Computed values

1. LaAuTeS (Pbcm, No. 57): r²SCAN+rVV10 Vzz at the S nucleus 4.50 ×10²¹ V/m², asymmetry parameter of the electric field gradient at S 0.16, S quadrupolar coupling constant CQ (absolute value) 7.55 MHz, position of the highest-frequency peak in the sulfur NQR spectrum 3.79 MHz
2. Sr2Mn3(HPO4)2(PO4)2 (P21/c): r²SCAN+U Vzz at the Sr nucleus 4.74 ×10²¹ V/m², asymmetry parameter of the electric field gradient at Sr 0.60, Sr quadrupolar coupling constant CQ (absolute value) 35.0 MHz, position of the highest-frequency peak in the strontium NQR spectrum 5.66 MHz, Vzz at the H nucleus 1.94 ×10²¹ V/m², asymmetry parameter of the electric field gradient at H 0.13
3. RhPd2Zn5 (I4/mmm): DFT (r2SCAN) Vzz at the Rh nucleus -2.81 ×10²¹ V/m², asymmetry parameter of the electric field gradient at Rh 0.00, Vzz at the Pd nucleus 7.71 ×10²¹ V/m², asymmetry parameter of the electric field gradient at Pd 0.00, Pd quadrupolar coupling constant CQ (absolute value) 123 MHz, position of the highest-frequency peak in the palladium NQR spectrum 36.9 MHz
4. Zr2V4Ga3N3 (C2/c, No. 15): DFT (r2SCAN) Vzz at the Zr nucleus -0.68 ×10²¹ V/m², asymmetry parameter of the electric field gradient at Zr 0.30, Zr quadrupolar coupling constant CQ (absolute value) 2.90 MHz, position of the highest-frequency peak in the zirconium NQR spectrum 0.854 MHz
5. Ba2CdB6O12 (R-3, No. 148): DFT (r2SCAN) Vzz at the B nucleus 2.57 ×10²¹ V/m², asymmetry parameter of the electric field gradient at B 0.64, B quadrupolar coupling constant CQ (absolute value) 2.52 MHz, position of the highest-frequency peak in the boron NQR spectrum 1.34 MHz
6. MgRh4Sn6 (I-42m, No. 121): DFT (r2SCAN) Vzz at the Mg nucleus 1.38 ×10²¹ V/m², asymmetry parameter of the electric field gradient at Mg 0.00, Mg quadrupolar coupling constant CQ (absolute value) 6.64 MHz, position of the highest-frequency peak in the magnesium NQR spectrum 1.99 MHz, Vzz at the Rh nucleus -3.68 ×10²¹ V/m², asymmetry parameter of the electric field gradient at Rh 0.56
7. NaAgSrI4 (Imma, No. 74): r²SCAN+rVV10 Vzz at the Sr nucleus -1.19 ×10²¹ V/m², asymmetry parameter of the electric field gradient at Sr 0.02, Sr quadrupolar coupling constant CQ (absolute value) 8.79 MHz, position of the highest-frequency peak in the strontium NQR spectrum 1.47 MHz
8. Li4RhHfO6 (C2): DFT (r2SCAN) Vzz at the Rh nucleus -16.8 ×10²¹ V/m², asymmetry parameter of the electric field gradient at Rh 0.03, Vzz at the Hf nucleus 5.90 ×10²¹ V/m², asymmetry parameter of the electric field gradient at Hf 0.29, Hf quadrupolar coupling constant CQ (absolute value) 481 MHz, position of the highest-frequency peak in the hafnium NQR spectrum 102 MHz
9. BaYS2 (R-3m, No. 166): r²SCAN+rVV10 Vzz at the S nucleus -0.48 ×10²¹ V/m², asymmetry parameter of the electric field gradient at S 0.00, S quadrupolar coupling constant CQ (absolute value) 0.804 MHz, position of the highest-frequency peak in the sulfur NQR spectrum 0.402 MHz
10. AgV2Br6 (P-31m, No. 162): r²SCAN+U+rVV10 Vzz at the Ag nucleus -1.17 ×10²¹ V/m², asymmetry parameter of the electric field gradient at Ag 0.04, Vzz at the V nucleus 3.15 ×10²¹ V/m², asymmetry parameter of the electric field gradient at V 0.65, V quadrupolar coupling constant CQ (absolute value) 3.95 MHz, position of the highest-frequency peak in the vanadium NQR spectrum 0.810 MHz
11. Fe4Co (I4/m, No. 87): DFT (r2SCAN) Vzz at the Fe nucleus 0.87 ×10²¹ V/m², asymmetry parameter of the electric field gradient at Fe 0.51, Vzz at the Co nucleus 0.56 ×10²¹ V/m², asymmetry parameter of the electric field gradient at Co 0.00, Co quadrupolar coupling constant CQ (absolute value) 5.71 MHz, position of the highest-frequency peak in the cobalt NQR spectrum 1.22 MHz
12. SnTeSe (Pnma, No. 62): r²SCAN+rVV10 Vzz at the Sn nucleus 7.57 ×10²¹ V/m², asymmetry parameter of the electric field gradient at Sn 0.79, Vzz at the Te nucleus -63.8 ×10²¹ V/m², asymmetry parameter of the electric field gradient at Te 0.07, Vzz at the Se nucleus -6.60 ×10²¹ V/m², asymmetry parameter of the electric field gradient at Se 0.56